First-principles data

At the r²SCAN level, BaGe7N10 [Pc] shows a hole mass (at 3° from the normal to the bc plane) of 2.2 m_e, a hole mass (along b) of 3.4 m_e and a hole mass (at 3° from c) of 12 m_e.
At the r2SCAN+rVV10 level, K3Ga3As4 [Pnna] shows a mean Bader charge (K) of 0.77 e, a mean Bader charge (Ga) of 0.65 e and a mean Bader charge (As) of -1.06 e.
At the r2SCAN+rVV10 level, AgBi5Te8 [F-43m] shows a theoretical band gap of 1.00 eV.
According to r2SCAN+rVV10, 2H-molybdenum(IV) sulfide has an electrons per atom (filled shells, Mo 4d) of 5.1, a band centre from the valence band top (filled shells, Mo 4d) of -3.69 eV, an electrons per atom (filled shells, S 3p) of 4.3 and a band centre from the valence band top (filled shells, S 3p) of -3.93 eV.
According to r2SCAN+rVV10 shifted to the HSE06 gap, CdCl6KNp [P-31c] has a refractive index at long wavelengths of 1.70, an electronic permittivity of 2.88, a refractive index at 589 nm of 1.73, a birefringence at long wavelengths of 0.050, a birefringence at 589 nm of 0.061 and a Abbe number of 33.
According to r²SCAN, MoSi2-type Al2Fe [I4/mmm] has a mean Bader charge (Fe) of -2.63 e and a mean Bader charge (Al) of 1.32 e.
According to r2SCAN+U+rVV10, Cl6RbSnTi [C2] has an effective density of valence states at 300 K of 3.7e+20 per cm³, a distance to the next valence band of its spin of 0.59 eV and a distance to the valence top of the other spin of 0.59 eV.
At the r²SCAN level, Ni3Pt4Sb [I4/mmm] shows a plasma frequency of 4.40 eV, a rms Fermi velocity of 3.31 ×10⁵ m/s, a resistivity times mean free path of 13.1 ×10⁻¹⁶ Ω m², a lowest plasma frequency of 4.23 eV, a highest plasma frequency of 4.71 eV and a resistivity times mean free path along best axis of 12.9 ×10⁻¹⁶ Ω m².
According to r²SCAN, CuPdSe2 [Pmna] has a nearest neighbours (Cu–Se) of 2.41 Å and a nearest neighbours (Pd–Se) of 2.45 Å.
At the r²SCAN level, Ge3La2Rh4Y [P-4m2] shows a reflectance (450 nm) of 44 %, a reflectance (550 nm) of 51 %, a reflectance (633 nm) of 47 % and a reflectance (650 nm) of 46 %.
At the r2SCAN+rVV10 level, Cs2PbS4Th [P2/m] shows a nearest neighbours (Th–S) of 2.76 Å, a nearest neighbours (Pb–S) of 2.98 Å and a nearest neighbours (Cs–S) of 3.42 Å.
According to r²SCAN, Al5Zn [Amm2] has a resistivity times mean free path along worst axis of 6.45 ×10⁻¹⁶ Ω m².
According to r²SCAN, AlAu3Pd4 [I4/mmm] has a shear modulus of 43.6 GPa, a Young's modulus of 120 GPa, a Poisson ratio of 0.38, a density of 13.8 g/cm³, a hydrostatic bulk modulus of 169 GPa and a universal anisotropy index of 2.2.
According to r²SCAN, MnMo8 [I4/mmm] has a nearest neighbours (Mo–Mo) of 2.70 Å and a nearest neighbours (Mo–Mn) of 2.73 Å.
According to r²SCAN, CaHf5N6 [C2/m] has a unscreened plasma energy of free electrons of 6.17 eV, a least unscreened plasma energy over polarisations of 5.53 eV, a lowest plasmon of 2.86 eV, a width of clear window above plasmon of 0.22 eV, a plasmonic quality −ε1/ε2 at 633 nm of 4.8 and a sunlight absorbed by an opaque piece of 20 %.
According to r²SCAN, YMnIrSi2 [I-4m2] has a resistivity times mean free path along worst axis of 31.5 ×10⁻¹⁶ Ω m².